First-principles data

## (112̄0) InAlAsSb surface (R3m), 3.9 Å thick film
DFT-LDA results
conduction band minimum below the vacuum level: 4.09 eV

## stishovite (silicon dioxide), (0 0 1) face, 4.0 Å thick film
r2SCAN meta-GGA results
conduction band minimum below the vacuum level: 4.41 eV
lab value: SiO2 (amorphous): electron affinity 0.9 eV (298 K)

## (0 1 0) titania surface (Pnma), 7.5 Å thick film
DFT (PBE) results
conduction band minimum below the vacuum level: 4.44 eV
lab value: TiO2 (rutile, P42/mnm): electron affinity 4 eV

## TiS2 (I-42d), (110) surface, 5.7 Å film
DFT (PBEsol) results
conduction band minimum below the vacuum level: 5.43 eV